compound  system  functional  remark  result
interstitial H at the interfaces of SiO2 on both polar surfaces of Al0.25Ga0.75N  3.4 Å into the Al0.25Ga0.75N from interface 1, the metal face, (0001), of Al0.25Ga0.75N against SiO2, bonded to 1 N at charge +1, bonded to 2 Al + 1 Ga at charge -1  HSE06 hybrid DFT  one site in one model; a metastable level; the H stays a proton, with its electrons on the stack's own atoms; its depth differs with its charge; this method missed its lab check; includes rebonding  ε_vert(-1→0) − E_VBM(Al0.25Ga0.75N) 0.78 eV; E_relax after vertical transition (-1 → 0) 1.31 eV; mass-weighted structural difference between the equilibrium geometries in charge states 0 and -1 9.3 amu^½ Å
pristine amorphous HfO2 surface  ligand transfer O* + BBr3 → O-BBr2* + Br*, which hands Br to a top Hf atom (originally bonded to 5 O), 1.19 nm² surface cell  r2SCAN+rVV10  one patch of a glass that a learned potential made  ΔZPE of adsorption before reaction 0.03 eV; zero-point correction to ΔE_r, infinitely separated reactants to product 0.05 eV
fluorinated In2O3(111) (bixbyite) with 3.4 μ-F per nm²  recoil ejection of O from the surface, kick 25° from the outward normal at a random open azimuth to the O atom with 3 O-In bonds to the surface, 0.63 Å below the highest atom, 1.78 nm² cell at 0 K, single trajectory after a 7.707 eV recoil  r2SCAN molecular dynamics  -  force on oxygen directed back towards the surface at 6.69 fs 2.69 eV/Å; force on oxygen directed back towards the surface at 13.16 fs 4.01 eV/Å; force on oxygen directed back towards the surface at 21.05 fs 2.72 eV/Å; force on oxygen directed back towards the surface at 32.16 fs 1.70 eV/Å; force on oxygen directed back towards the surface at 47.5 fs 0.90 eV/Å; force on oxygen directed back towards the surface at 67.94 fs 0.30 eV/Å
iron cluster (n = 3) on a bare GaN(10-10) substrate  most favorable adsorption geometry found, cluster unreacted with the surface  r2SCAN+rVV10  this method missed its lab check; the intact adatom is only metastable  binding energy per atom relative to isolated adatoms (positive = bound) 0.44 eV; reaction energy for cluster(N) → cluster(N−1) + isolated adatom, all adsorbed 0.72 eV